SrInI3 in Cmcm, (023) surface | r²SCAN+rVV10 | surface energy per unit area 0.24 J/m^2
BaI2·2H2O in C2/c | diffusion Monte Carlo on cohesion (with LDA's fixed nodes, against r²SCAN) | diffusion Monte Carlo correction to the cohesive energy 0.04 eV per atom
BaNaBS3 in P21/c, (001) face | r²SCAN+rVV10 | surface energy per unit area 0.46 J/m^2
Mg3Se2S in P-3m1 | derived from diffusion Monte Carlo on cohesion (with LDA's fixed nodes) and from the RPA on formation and cohesion (on r²SCAN's orbitals) | amount by which the random phase approximation underestimates the cohesive energy 0.16 eV per atom
GaZn2AgS4 in I-4, light: lamp, lifetime: 1, gap: HSE06, bands: semilocal | AMSET (on r²SCAN's bands) | electron mobility (μe) of the cell's absorber 301.9 cm²/Vs | hole mobility (μh) of the cell's absorber 36.1 cm²/Vs
Zr3ScN4 in Pm-3m | DFT-PBEsol | net magnetic moment μ 0.00 μB per atom
antiperovskite PtMn3N | DFT-r2SCAN | rigidity modulus 86 GPa | Young's modulus (Y) 215 GPa
Ti3SiN2 in P63/mmc | DFT-r2SCAN | net magnetic moment μ 0.00 μB per atom
stannite Cu2BeSnSe4 in I-42m, (001) surface | DFT-r2SCAN | VBM depth below vacuum 4.81 eV
AgCuGa2Te2Se2 in C2, (110) surface | r²SCAN+rVV10 | surface energy per unit area 0.44 J/m^2
hexagonal MnTe | DFT-r2SCAN | net magnetic moment μ 0.00 μB per atom
CdLiKO2 in C2/m | DFT-HSE06 | calculated Eg (direct) 2.80 eV
MnP-type NiSi, (012) face, without spin polarization | DFT-r2SCAN | work function φ 4.67 eV [experimental value: NiSi (Pnma): work function = 4.7 eV]
CuAsTe in Pnma, (011) face | r²SCAN+rVV10 | surface energy per unit area 0.50 J/m^2
Hf6Rh7Al16 in Fm-3m | DFT-r2SCAN | volume 15.7 Å³/atom
cubic perovskite RbPbCl3 in Pm-3m | DFT-HSE06 | calculated band gap 2.76 eV
Bi2SrO6 in P-31m | DFT-HSE06 | calculated band gap 2.80 eV [experimental value: optical gap = 2.0 eV (diffuse reflectance)]
FeMnSi2 in P21 | DFT-r2SCAN | largest atomic magnetic moment 1.99 Bohr magnetons | magnetic polarization J 0.81 T | absolute spin polarisation at the Fermi level 67 % | energy of the lowest non-ferromagnetic order relative to the ferromagnetic state 21 meV per magnetic atom
AcN in P63mc | r²SCAN+rVV10 | relative energy of the rock-salt structure -29 meV/atom
Fe2Y2Cl in P63/mmc | DFT-r2SCAN | K0 65 GPa
VNb2GaO8 in P21212 | DFT-r2SCAN | net magnetic moment μ 0.00 μB per atom
MnCuAl2 in P4/mmm, no spin | DFT-r2SCAN | crystal density 5.75 g/cm^3 | atomization energy per atom 3.68 eV per atom | total DOS at the Fermi energy 1.057 per eV per atom
Ti2GeC MAX phase in P63/mmc | anisotropic Eliashberg theory in r²SCAN | superconducting transition temperature from anisotropic Eliashberg theory with the r2SCAN functional 0.5 K [experimental value: superconducting temperature = 9.8 K (electrical resistance)]
Fe3B2 in P4/mbm, (211) surface | DFT-r2SCAN | surface energy per unit area 2.66 J/m^2
In2TeS2 in R3m | r²SCAN+rVV10 | heat of formation -0.59 eV per atom
ZnAg2SiTe4 in I-42m | AFQMC on cohesion (with the RPA's size correction) | E_coh (AFQMC) 2.877 eV per atom | relative correlation contribution to the cohesive energy 52 %
CoFe in Fd-3m | r²SCAN+DMFT at 600 K with a fixed double counting | magnetic-ion contribution to the states at the poorer edge of the DMFT gap (0 if there is no gap or a wide band sets it) 0.00 % | DMFT lasting moment m averaged over the Fe sites 1.96 Bohr magnetons
ordered Mg0.5Cd0.5Te0.75Se0.25 in C2 | a photovoltaic cell's simulation (drift-diffusion, with HSE06's gap and AMSET on r²SCAN's bands) | optical-to-electrical conversion efficiency under 638 nm laser irradiation 0.00 %
Al2Co3Ge2 in Immm, (114) face | DFT-r2SCAN | surface energy per unit area 1.55 J/m^2
Cu3Mn3O8 in P43212 | r²SCAN+U | calculated band gap 0.42 eV
VGa2O4 in Imma | r²SCAN+U+rVV10 | volume 10.4 Å³/atom
CrCa3N3 in Cmcm | DFT-r2SCAN | crystal density 3.30 g/cm^3 | decomposition energy (negative if stable) -51 meV/atom | atomization energy per atom 4.53 eV per atom